DFT results

a 3-atom Co cluster on β-Si3N4(10-10) with 4.5 NH2 and 4.5 NH per nm², lowest heaped or upright form
functional: r²SCAN+rVV10
remark: an atom lies within the surface
shortest Co-Co internuclear distance in the cluster: 2.21 angstrom
shortest distance to a surface N atom: 2.06 angstrom
Bader net charge on the supported cluster (positive = electron-deficient): 0.06 e
total Hirshfeld spin moment of the cluster: 5.2 μB
adhesion energy of the cluster to the support, without cluster relaxation energy (positive = attractive): 2.59 eV

a 3-atom Co cluster on monolayer MoTe2, lowest heaped or upright form
functional: r²SCAN+rVV10
shortest Co-Co internuclear distance in the cluster: 2.23 angstrom
shortest distance to a surface Te atom: 2.40 angstrom
Bader net charge on the supported cluster (positive = electron-deficient): 0.19 e
total Hirshfeld spin moment of the cluster: 5.1 μB
adhesion energy of the cluster to the support, without cluster relaxation energy (positive = attractive): 2.99 eV